Computed values

compound & system & method & remark & result \\
\hline
(001) face of silicon (2×1 structure, rest of the surface covered with H) & band of the Si-H stretch of SiH bonded to Cl and two Si (one mode per cell) at the reacting site before the step Cl* + H* → HCl(g) (with one atom from each of two neighbouring top atoms that aren't dimerised (SiH-Cl and GeH-H); each site atom also has an outer H), 2.4 nm² per periodic cell & r²SCAN+rVV10 & not checked against measurements; this method's intensities are noisy on Si and Ge, and weak ones by twofold or more & surface-normal component of the infrared intensity per cell 0.0 km/mol \\
gaseous FeO(OH)2 & name: dihydroxooxoiron & ωB97X-D3(BJ) & - & zero-point energy 0.807 eV; harmonic frequency of the softest vibrational mode 154 cm⁻¹; maximum harmonic vibrational wavenumber 3916 cm⁻¹ \\
B32 InLi & r2SCAN lattice parameters and atomic positions & HSE & the lattice has imaginary phonons at 295 K in one or more functionals & Sharvin conductance per unit area through the (001) plane 0.163 ×10¹⁵ S/m²; Sharvin conductance per unit area through the (110) plane 0.163 ×10¹⁵ S/m²; Sharvin conductance per unit area through the (111) plane 0.160 ×10¹⁵ S/m² \\
single N-for-O substitution in an amorphous oxide with cation composition In:Ga:Zn = 1:1:2 & mean for 3 sites with 2 indium and 2 zinc next to the oxygen being replaced & HSE & a learned potential made the glass; not checked against measurements, and a related check on crystals missed & energy of reaction of ½N₂ with the oxygen vacancy of charge +2 to give a filled site of charge -1 (Fermi level at the bottom of the conduction band, negative if energetically favourable) -0.49 eV \\
bare Ru(0001) & bis(ethylcyclopentadienyl)ruthenium adsorbed on a full inhibitor layer of hexanethiol (bound by HexSH → C6H13S* + ½ H2; 5.7 per nm²), less one molecule per cell,, 1.57 nm² cell, gas at 10 Pa & transition-state theory on r²SCAN+rVV10 & not checked against measurements; with estimated vibrations & log10 of the equilibrium site occupancy (fraction of sites) by the intact molecule at 250 °C, neglecting reactions -9.8 \\
Al₂O₃/Al₀.₂₅Ga₀.₇₅N(0001) & O vacancy (charge +2; 1.1 Å into the amorphous Al2O3 from the interface at the N face (000-1) of Al0.25Ga0.75N; nearest its centre are Al at 2.1 Å, Al at 2.5 Å and O at 2.5 Å) in a stack & PBEsol on HSE06 geometries & atoms' shifts narrowly missed their lab check; one small model of the interface; the glass has partly ordered; includes a wider rearrangement of the stack & initial-state contribution to the defect-induced N 1s binding-energy shift ΔEB of an individual atom 2.7 Å from the defect center (algebraically lower of 2 distinct shifts at that distance) 0.94 eV; defect-induced ΔEB(N 1s) (initial state, one atom 2.7 Å from the defect center, higher of 2 distinct values there) 1.05 eV; defect-induced initial-state O 1s core-level shift for one atom 2.7 Å from the defect center 0.75 eV; mean initial-state O 1s core-level shift (CLS) in binding energy due to the defect for 2 atoms at 3.1 Å from its centre 0.12 eV; defect-induced initial-state Ga 2p core-level shift for one atom 3.1 Å from the defect center 0.56 eV; defect-induced initial-state O 1s core-level shift for one atom 3.2 Å from the defect center 0.10 eV \\
dissociative attachment of a free electron to CHClBrI (gas phase, products CHBrI⁻ and Cl) & - & CCSD(T)//ωB97X-D3(BJ) & not checked against measurements & Eth (thermochemical, 0 K) 1.27 eV \\
aqueous-phase [VF₃(H₂O)₃] & octahedral, S = 1 & ωB97M-V/SMD//B3LYP-D4 with no outer waters & - & lowest Wiberg index of any vanadium–fluorine bond 0.54; largest V–F Wiberg bond order 0.60; minimum vanadium–water Wiberg bond index 0.23; highest Wiberg bond index (WBI) between V and a coordinated water molecule 0.28 \\